| formula | space group | case | functional | remark | result |
|---|---|---|---|---|---|
| gaseous W(CO)3(PH3) | - | name: tricarbonyl(phosphine)tungsten | G0W0@ωB97X-D3(BJ)//ωB97X-D3(BJ) | not checked against measurements | vertical ionization energy from occupied level 7 (counted from the HOMO, degenerate levels as one) 14.3 eV; vertical ionization energy from occupied level 8 (counted from the HOMO, degenerate levels as one) 14.6 eV; vertical ionization energy from occupied level 9 (counted from the HOMO, degenerate levels as one) 14.7 eV; vertical ionization energy from occupied level 10 (counted from the HOMO, degenerate levels as one) 15.0 eV; vertical ionization energy from occupied level 11 (counted from the HOMO, degenerate levels as one) 15.0 eV; vertical ionization energy from occupied level 12 (counted from the HOMO, degenerate levels as one) 17.6 eV |
| CF* → C* + F* on O-precovered Ru(0001) (3.9 O atoms/nm²) | - | surface cell area 1.02 nm² | optB88-vdW//rev-vdW-DF2 | the same calculation in rev-vdW-DF2 missed its lab check on clean surfaces' barriers | Ea from the adsorbed reactant 1.13 eV; activation energy of the reverse reaction from the separately adsorbed products 1.28 eV; transition-state destabilisation relative to the clean surface, both energies referenced to the gas (positive = less stable) 0.79 eV |
| wet-etch step in which aqueous F⁻ breaks the Zr-O bond of the ZrO₂ cluster model Zr(OH)₃-OZr(OH)₃ | - | no additional explicit waters, 1 M etchant, path with the incoming group binding the metal first | LC-ωPBE-D3(BJ)/SMD//B3LYP-D4 | this method missed its lab check; includes the metal's uptake of water; the metal may hold too few waters; with so few waters the separated reactants lie too high, so the etchant seems too reactive; forms with a further bridge, which can be much lower, were left out | reactant-complex free energy at 25 °C, referenced to the free reactants -41.9 kJ mol⁻¹; Gibbs free energy change at 25 °C from the separated reactants to transition state 1 (Zr-F bond-forming step) -22.1 kJ mol⁻¹; Gibbs free energy of the intermediate (bond intact, new non-water ligand on the metal) relative to the separated reactants at 25 °C -92.8 kJ mol⁻¹; Gibbs free energy of TS2 (Zr–O bond cleavage) relative to the separated reactants at 25 °C 3.2 kJ mol⁻¹; ΔGPC relative to isolated reactants (T = 25 °C) -1.4 kJ mol⁻¹ |
| (101) face of alpha-cristobalite SiO₂ carrying 4.9 hydroxyls per square nanometre as single silanols | - | C atom (in C7H9MgO3; bonded to H and 2 C; C-C 1.37 to 1.50 Å) of the adsorbed product of the step O-Mg(EtCp)* + O3 → O-Mg(EtCpO3)* (earlier: Mg(EtCp)2 binds at O-H and loses EtCp as EtCpH), θ = 0.61 nm⁻² | PBEsol ΔSCF on r2SCAN+rVV10 geometries | not checked against measurements; the product may have lower forms | core-level C 1s binding-energy shift (relative to C bonded to H, 2 C and Mg in gaseous Mg(EtCp)2, C-C 1.42 Å, C-Mg 2.32 Å) -0.64 eV |
| IGZO | #10 | V_Ga–Hf_In, cation-ordered structure, In site coordinated by 6 O, average distance 2.19 Å, total magnetic moment 1 μB for q = +1 and 2 μB for q = 0, metastable configuration for q = +1 | DFT (r2SCAN) | may be a broken-symmetry spin state; one charge is never the lowest (negative U); one charge would lose its carrier to a band; this method missed its lab check | ε(+/0) − Ev -0.13 eV; Ec − ε(+/0) 1.92 eV |
| MoO₂I₂ adsorbed on Mo(110) already carrying 14.3 Al adatoms per square nanometre | - | surface cell area 1.12 nm² | r2SCAN+rVV10//rev-vdW-DF2 | the same calculation in rev-vdW-DF2 missed its lab check on clean surfaces; it may split as it lands | chemisorption or physisorption energy (negative if bound) -5.01 eV; adsorption energy relative to that on the clean surface (positive = destabilized) 1.99 eV |
| Ir(cyclo[CCHCHCHCH]) adsorbed on Si-terminated IrSi(011) (axes b < a < c) precovered with 15.3 Si per nm² | - | surface cell area 1.57 nm² | rev-vdW-DF2 | an adsorbed state may be short-lived; the layer is metastable | nearest surface Si distance from adsorbate Ir 2.31 angstrom; nearest surface Si distance from adsorbate C 1.91 angstrom; longest iridium-carbon bond length in the adsorbate 2.37 angstrom; max. C-C bond length (adsorbate) 1.46 angstrom |
| a-HfO₂ (6.7 OH/nm²) | - | N atom (in C12H29N3Ta; bonded to C and Ta) of the adsorbed product of the step O-H* + Ta(NtBu)(NEt2)3 → O-Ta(NtBu)(NEt2)2* + HNEt2, θ = 0.84 nm⁻² | PBEsol ΔSCF on r2SCAN+rVV10 geometries | its lab check passed, but had no case like this; one small patch, and a learned potential made the glass; the product may have lower forms | N 1s BE (vs. E_vac of the adsorbate-free surface, one-point calibration to experiment) 401.03 eV |